First-principles data

CaMgAl (space group Imma, #74) by r²SCAN => share of sunlight that a flat surface absorbs 30 %, plasmonic quality −ε1/ε2 at 633 nm 0.81, reflectance at 633 nm 70 %, transmittance of daylight through a film 10 nm thick 33 %, contrast of the reflectance between polarisations at 633 nm 11 points, ratio of the second-greatest to the greatest of the three principal plasma energies 0.77
CsRe2P2 (space group I4/mmm) by r²SCAN+rVV10 => share of sunlight that a flat surface absorbs 58 %, plasmonic quality −ε1/ε2 at 633 nm 0.00, reflectance at 633 nm 38 %
CaAu2Ge2 (space group I4/mmm, #139) by r²SCAN => share of sunlight that a flat surface absorbs 43 %, plasmonic quality −ε1/ε2 at 633 nm 0.00, reflectance at 633 nm 40 %, transmittance of daylight through a film 10 nm thick 33 %, contrast of the reflectance between polarisations at 633 nm 14 points, ratio of the second-greatest to the greatest of the three principal plasma energies 0.75
CaCuZn4 (space group P-6m2, #187) by r²SCAN => share of sunlight that a flat surface absorbs 28 %, plasmonic quality −ε1/ε2 at 800 nm 1.71, reflectance at 800 nm 82 %, transmittance of daylight through a film 10 nm thick 33 %, contrast of the reflectance between polarisations at 800 nm 5 points, ratio of the second-greatest to the greatest of the three principal plasma energies 0.78